* Al₃O₃N (amorphous), reaction Al-O + H2O → Al-OH + H-O of one molecule with one Al-O bond, one reaction site chosen for its low-lying saddle point, scissile bond 1.74 Å, target Al with a first shell of 3 O and 1 N, leaving O shared by 3 Al at 117° and 126° to the scissile bond: PBE0-D3(BJ) on r²SCAN+rVV10 geometries (remark: a learned potential made the glass) calculated Γ-point band gap of the cell before the molecule is introduced 5.61 eV, calculated HOMO–LUMO gap of the reactant-complex cell at Γ 5.74 eV
* the reaction Al(CH3)2* + TaCl5* → Al(CH3)2Cl* + TaCl4* on Al-terminated Al3Ta(110): harmonic transition-state theory on optB88-vdW//rev-vdW-DF2 (remark: the same calculation in rev-vdW-DF2 missed its lab check on barriers; the program warned about an electronic state) 300 °C reverse rate constant per site at unit coverages, log10(k/s⁻¹) 0.8
* reaction Al(acac)(CH3)* → Al(acac)* + CH3* on Al/Co-terminated CoAl(110), acac: acetylacetonate: optB88-vdW//rev-vdW-DF2 (remark: the same calculation in rev-vdW-DF2 missed its lab check; the program warned about an electronic state) forward activation barrier from the adsorbed reactant 0.54 eV
* transition state for the gas-phase ligand-exchange reaction SiBr₄ + AlCl₃ → SiBr₃Cl + AlBrCl₂, on the singlet potential energy surface: ωB97X-D3(BJ) r_Si–Br (breaking bond) 2.52 Å, MBO(Si–Br) for the breaking bond 0.66, r_Al–Cl (breaking bond) 2.24 Å, MBO(Al–Cl) for the breaking bond 0.73, length of the forming Si–Cl bond 2.35 Å, BO_Mayer(Si–Cl) of the forming bond 0.66
* the gas-phase reaction AlF3(OH2) → AlF3 + H2O: PBE0-D3(BJ) r(Al-O), leaving ligand, reactant geometry 1.935 Å, total WMBO to the leaving ligand 0.35, relaxed force constant of the bond that breaks 130 N/m, Bader charge of the leaving ligand in the reactant 0.04 e, bond snapping energy (electronic, unrelaxed fragments) 153 kJ mol⁻¹
* monoclinic ZrO₂ of space group P21/c doped with Y (6.25% of cation sites) and Ge (3.12% of cation sites), compensated by vacancies on 1.56% of O sites, zero external stress, random alloy modelled by one Zr₂₉Y₂GeO₆₃ SQS: DFT-LDA (remark: not checked against measurements) calculated energy gap (counting any defect levels) 3.53 eV
* monoclinic HfO2 (space group P21/c), vacancy of Hf next to interstitial Li, in its lowest form at each charge: r2SCAN meta-GGA (remark: not checked against measurements) Ω_rel for q = -1 with EF at the valence-band maximum 2.8 Å^3, relaxation volume for q = -1, EF at the CBM 1.9 Å^3, formation energy shift per percent of tensile biaxial (001) strain, q = -1, at EF = EV -21 meV/%, dE^f/dε under [100] uniaxial tension, charge state -1, EF = EV -93 meV/%
* non-crystalline SiOCN with 11 atom % H (represented by Si₄₀O₄₀N₁₈C₁₀H₁₄), one N2 molecule, lowest-energy site in one cell, centered 2.78 Å from the nearest atom of the pristine glass, shortest contact N–H 2.70 Å: r²SCAN on r²SCAN+rVV10 geometries (remark: not checked against measurements; the glass is a bond-switching model; for the intact gas, which may also react with the glass) ΔE_sol (free gas → dissolved state, negative if exothermic) -0.04 eV
* 4-layer stack of H-MoTe2 in AbA BcB AbA BcB stacking, stacking listed bottom to top, anions in uppercase: optB86b-vdW (remark: not checked against measurements) mean on-site electrostatic potential of layer 2 with respect to that of layer 1 (layers labeled from the bottom) -42.5 mV, mean on-site electrostatic potential of layer 3 with respect to that of layer 2 (layers labeled from the bottom) 49.7 mV, mean on-site electrostatic potential of layer 4 with respect to that of layer 3 (layers labeled from the bottom) -60.7 mV
* gaseous VO(OMe)2, name: dimethoxooxovanadium: binary-encounter-Bethe (BEB) theory on Hartree-Fock orbitals with an ωB97M-V threshold (remark: not checked against measurements; its ionization threshold is unsure; Hartree-Fock's electronic state may differ from DFT's) total electron-impact ionization cross section at 10 eV 0.173 Å², total electron-impact ionization cross section at 12 eV 0.425 Å², total electron-impact ionization cross section at 15 eV 1.30 Å², total electron-impact ionization cross section at 20 eV 3.64 Å², total electron-impact ionization cross section at 30 eV 7.67 Å², total electron-impact ionization cross section at 50 eV 11.5 Å²
* process C₆HF₅(g) + e⁻ → C₆F₅(g) + H⁺(g) + 2e⁻, parent molecule: pentafluorobenzene: ωB97M-V//ωB97X-D3(BJ) minimum energy thermochemically required for the reaction at 0 K 18.56 eV
* MFM capacitor at 0 V (ferroelectric: tetragonal P4mm PbTiO₃ (001), both electrodes: Ag (001)), 17 cation planes thick, ending in PbO, fcc Ag strained to fit the film, abrupt single-domain model: LDA on r²SCAN+rVV10 geometries (remark: the same calculation in HSE06 missed its lab check; the electrode is strained by up to 5.0%; sensitive to the k-mesh; a band edge is near the Fermi level in r2SCAN+rVV10, so carriers may spill into the film) electron SBH at the interface on the tail side of the polarization vector 1.30 eV, conduction-band offset from the electrode Fermi level (P toward the interface) -0.03 eV, depth of the valence-band maximum below the electrode Fermi level (P away from the interface) 0.26 eV, p-type SBH (polarization into the interface) 1.59 eV
* amorphous InGaZnO4 (cooled at 270 K/ps), Zn atom (bonded to 4 O; 3.91 Å from the defect) at interstitial H (charge -1; as a hydroxyl; nearest metals Ga at 2.3 Å, Ga at 2.3 Å, Zn at 2.4 Å, Zn at 2.5 Å and In at 3.2 Å): LAK on r²SCAN geometries (remark: such values missed their lab check; a learned potential made the glass; metals trap two of the electrons, and in HSE06 such forms are almost never as stable as charge +1; includes a lasting rearrangement of the glass) C_Q(⁶⁷Zn) -30.4 MHz
* anatase TiO₂ with 6 Ti replaced by Sn in a supercell of 8 formula units, single quasirandom supercell with C2/m symmetry at zero stress, a ≤ b along the ideal anatase axes: DFT-LDA (remark: the same calculation in r2SCAN+rVV10 missed its lab check) soft-mode frequency ωs in the a direction 244 cm-1, ω_soft (E ∥ b) 256 cm-1, soft-mode frequency ωs in the c direction 428 cm-1, ratio of the soft-mode dielectric strength to the ionic permittivity along a 0.21, relative contribution of the soft mode to the lattice dielectric constant along b 0.42, fractional soft-mode contribution to ε_ion along c 0.59
* electron-impact cracking of GaCl₃(OH₂) gas to GaCl₂(OH₂)⁺ + Cl + 2e⁻: r²SCAN-D4//ωB97X-D3(BJ) (remark: not checked against measurements) minimum energy thermochemically required for the reaction at 0 K 11.36 eV
* bare Mo(110) versus α-cristobalite SiO2(101) with 4.9 single silanols per nm², initial uptake of MoO2Cl2 after the inhibitor (dimethylamino)trimethylsilane (100 Pa; a full layer wherever it stays), precursor at 10 Pa: transition-state theory on optB88-vdW//r²SCAN+rVV10 (no better than guessing on published processes) (remark: r2SCAN+rVV10 missed its lab check on sticking probabilities; first steps on ideal surfaces, not a film's selectivity; this approach missed its lab check on selectivity; uptake on Mo(110) may be too high; uptake on hydroxylated cristobalite may be too high) log10 of the uptake rate on Mo(110) over that on hydroxylated cristobalite (250 °C) 11.3, log10 of the uptake rate on Mo(110) over that on hydroxylated cristobalite (400 °C) 10.1, log10 of the uptake rate on Mo(110) over that on hydroxylated cristobalite (550 °C) 9.3
* amorphous SiO₂ with 4.1×10¹⁴ OH/cm², reaction O-H* + MoO2Cl2 → O-MoO2Cl* + HCl at a full inhibitor layer of acetic acid (bound by AcOH + OH* → C2H3O2* + H2O; 3.4 per nm²), lateral cell area 1.45 nm², under 10 Pa of gas: transition-state theory on HSE06-D3(BJ)//r²SCAN+rVV10 (remark: not checked against measurements; one patch of a glass that a learned potential made; the slab has a lower form; with estimated vibrations) log10 of net reaction events per site per second at 250 °C, disregarding competing reactions -7.1, log10 of net reaction events per site per second at 400 °C, disregarding competing reactions -5.7, log10 of net reaction events per site per second at 550 °C, disregarding competing reactions -4.8
* Si(001)-(2×1)-Cl surface, reaction GeCl2(g) + Cl* → GeCl3* (insertion in a surface bond) at a surface Ge atom next to Ge, slab model with a 2.36 nm² lateral cell: transition-state theory on RPBE//r²SCAN+rVV10 (remark: not checked against measurements) common logarithm of the barrier-crossing frequency per free site, in s⁻¹, from the gas at 1 Torr and 400 °C -9.0, common logarithm of the barrier-crossing frequency per free site, in s⁻¹, from the gas at 1 Torr and 600 °C -6.6, common logarithm of the barrier-crossing frequency per free site, in s⁻¹, from the gas at 1 Torr and 800 °C -5.1, common logarithm of the barrier-crossing frequency per free site, in s⁻¹, from the gas at 1 Torr and 1000 °C -4.1
* wet-etch step in which aqueous HF₂⁻ breaks the Sc-O bond of the Sc₂O₃ cluster model Sc(OH)F(H₂O)-OSc(OH)₂(H₂O), pathway with the entering group first bound to the metal, at 1 M etchant with 3 more explicit waters: LC-ωPBE-D3(BJ)/SMD//B3LYP-D4 (remark: this method missed its lab check; the change with temperature is unreliable; the metal has fewer neighbors than in many solids, so may react far more easily than its film; the metal may hold too few waters; ωB97M-V's barriers on metals are below measured ones; forms with a further bridge, which can be much lower, were left out) per-bond log10 TST rate (rate in s⁻¹) for 1 M etchant at T = 80 °C 5.0
* gas-phase dissociation HfCp(OH)⁺ → HfCp + OH⁺: ωB97M-V//ωB97X-D3(BJ) (remark: not checked against measurements) D(0 K) 12.62 eV
* amorphous In-Ga-Zn-O (In:Ga:Zn = 4:2:3), In atom (bonded to 5 O; 3.79 Å from the defect) at interstitial H (charge +1; as a hydroxyl; nearest metals Zn at 2.4 Å, In at 2.5 Å, Zn at 2.5 Å, In at 2.6 Å and In at 2.6 Å): r2SCAN meta-GGA (remark: such values missed their lab check, which had only other elements; a learned potential made the glass; the sign means little, as η is near 1) ¹¹⁵In NQCC (C_Q) -110 MHz, electric-field-gradient (EFG) asymmetry η 0.92
* subsurface interstitial O under the Si-terminated MnP-type RhSi(011) surface, axes b < a < c, 1.3 O atoms/nm², most stable site up to 2.15 Å deep: rev-vdW-DF2 (remark: this method missed its lab check on pure metals) absorption energy (O referenced to gas-phase H₂O − H₂, negative = exothermic) 1.92 eV, energy relative to the adsorbed state O* 1.81 eV
* LuAgSi (space group P6̄2m), at the r2SCAN equilibrium geometry: r²SCAN with spin–orbit coupling + Boltzmann transport with a constant mean free path (remark: the same calculation in r2SCAN missed its lab check; so anisotropic that a polycrystal's value can lie far from the mean) low-field Hall coefficient R0 for H ∥ a at T = 295 K -38.1 ×10⁻¹⁰ m³/C, low-field ordinary Hall coefficient RH at 295 K for B ∥ c 60.9 ×10⁻¹⁰ m³/C, direction-averaged initial slope dρ_H/dB of the ordinary Hall resistivity at 295 K (negative if electron-like) -5.08 ×10⁻¹⁰ m³/C
* short-circuited W(110)/Pca2_1-Hf₀.₅Zr₀.₅O₂(001)/W(110) heterostructure, 8 cation planes thick, ordered alloy, bcc W strained to fit the film, abrupt single-domain model, polarization counted from cubic fluorite, with La in place of all the outermost cations and 1/2 O removed for each outermost cation at its top interface, at the bottom electrode: LDA on r²SCAN+rVV10 geometries (remark: the same calculation in r2SCAN+rVV10 missed its lab check; includes any change in the interface's bonding) ΔφBn on switching P from pointing toward the electrode to pointing away from it -0.38 eV
* reaction PF* → F* + P* on Mo/N-terminated β-Mo2N(001): RPBE//rev-vdW-DF2 (remark: the saddle is mainly another motion than the bond's breaking) forward activation barrier from the adsorbed reactant 0.45 eV
* reaction Co(Me-amd)2(g) + 2 SiH3N(CH3)2(g) → CoSi2(s) + 2 CH3NC(CH3)NCH2(g) + 2 CH3NCH2(g) + 5 H2(g), Me-amd: N,N'-dimethylacetamidinate: r²SCAN+rVV10//rev-vdW-DF2 (remark: this method missed its lab check, putting depositions too far uphill) ΔE_rxn (electronic) 3.65 eV, ΔG_rxn (200 °C, each gas at 1 bar) -0.63 eV, ΔG_rxn (300 °C, each gas at 1 bar) -1.35 eV, ΔG_rxn (400 °C, each gas at 1 bar) -2.09 eV
* gaseous HfF2(NH2), name: amidodifluorohafnium: binary-encounter-Bethe (BEB) theory on Hartree-Fock orbitals with an ωB97M-V threshold (remark: not checked against measurements; Hartree-Fock's electronic state may differ from DFT's) peak electron-impact TICS 8.24 Å², E(σ_max) for electron-impact ionization 92 eV
* O₂Si-back-bonded Si dangling bond near the SiO₂/Si(001) interface of model 2, 0.9 Å into the amorphous SiO2 from interface 1, total charge +1, reaction: Si-H + H in a bond of the channel → bare Si + H2: HISS (remark: one path at one site in one model; the bonds that change differ from those named; the same calculation in HSE06 missed its lab check) initial-state energy relative to the isolated neutral dangling bond, gas-phase H₂ and a hole at the Si valence-band maximum -0.99 eV, ΔETS relative to a lone neutral dangling bond, H₂ gas and a hole at Ev of Si 0.61 eV
* amorphous HfO₂ on an amorphous InGaZn₄O₇ substrate, O atom (bonded to 1 H at 0.97 Å, 2 Zn at 2.10 to 2.12 Å and 1 Hf at 2.25 Å; bonded to the added H; 1.3 Å into the amorphous InGaZn4O7 from the interface) at an O vacancy with added 2 H (charge +4; 1.2 Å into the amorphous InGaZn4O7 from the interface) in a stack: PBEsol ΔSCF on HSE06 geometries (remark: atoms' shifts narrowly missed their lab check; one small model of the interface; includes a wider rearrangement of the stack; the passivant doesn't stay bonded at the defect) O 1s CLS vs. mean BE inside defect-free a-InGaZn₄O₇ 2.49 eV, O 1s ΔBE (initial-state part, ref. mean BE inside a-InGaZn₄O₇ without the defect) 1.73 eV, O 1s final-state shift, referenced to the mean peak position in the interior of the pristine amorphous InGaZn₄O₇ 0.76 eV
* Ru + Os system (two neutral atoms in free space), spin treatment: unrestricted, state: lowest found: scalar-relativistic LDA (remark: unlike r2SCAN's) excess of α over β electrons at an interatomic distance of 0.45 Å 2, excess of α over β electrons at an interatomic distance of 1.6 Å 0.00, excess of α over β electrons at an interatomic distance of 1.8 Å 0.00, excess of α over β electrons at an interatomic distance of 2 Å 0.00
* bare W(110), WCl5 adsorbed on a full inhibitor layer of acetic acid (bound by AcOH → C2H3O2* + ½ H2; 7.4 per nm²), 1.48 nm² cell: transition-state theory on rev-vdW-DF2//r²SCAN+rVV10 (remark: not checked against measurements; the adsorbed precursor is ionized, so this holds only at about one per cell; with estimated vibrations) Arrhenius activation energy Ea,des for desorption of the intact molecule, T = 400 °C 0.97 eV, log10 of the rate constant for non-dissociative desorption in s⁻¹ at 250 °C 7.6, log10 of the rate constant for non-dissociative desorption in s⁻¹ at 400 °C 9.7, log10 of the rate constant for non-dissociative desorption in s⁻¹ at 550 °C 11.0
* initially bare bixbyite In2O3(111), after replacing 1.7 O per nm² by 2 Cl each, 1.78 nm² cell: r²SCAN+rVV10 ΔE_vac vs. the unmodified surface (referenced to the potential deep in the slab) 0.62 eV